Simulation summary

According to HSE06, Ge on S's site in free-standing monolayer 2H-MoS2 (remark: such sites, shapes and spins missed their lab check) has a total spin moment, charge state +1 of 1 Bohr magnetons, a shortest Ge–Mo bond length, charge state +1 of 2.81 Å, a Ge Bader charge, charge state +1 of 0.47 e, a total spin moment, charge state 0 of 2 Bohr magnetons, a shortest Ge–Mo bond length, charge state 0 of 2.79 Å and a Ge Bader charge, charge state 0 of 0.28 e.
According to rev-vdW-DF2 on r2SCAN+rVV10 geometries, one H atom on free-standing pristine monolayer h-BN (where it lands) has a M_tot (spin) of 1 Bohr magnetons.
At the HSE06 level, Bi adatom on free-standing monolayer 2H-MoSe₂ (remark: such sites, shapes and spins missed their lab check) shows a total spin moment, charge state +1 of 2 Bohr magnetons, a shortest Bi–Se bond length, charge state +1 of 2.70 Å, a h_Bi above the outer atomic plane (q = +1) of 2.63 Å, a Bi Bader charge, charge state +1 of 0.57 e, a total spin moment, charge state 0 of 3 Bohr magnetons and a shortest Bi–Se bond length, charge state -1 of 3.33 Å.
According to HSE06, an O-site vacancy near the SiO₂ (nitrided)/SiC (4H, polar faces) interface (2.3 Å into the amorphous SiO2 from interface 2, the C face, (000-1), of 4H-SiC against nitrided SiO2, at a site bonded to 2 Si) (remark: one site in one model) has an integrated spin density in charge state +2 of 0.00 Bohr magnetons and a shortest Si-Si distance across the vacancy in charge state +2 of 4.39 Å.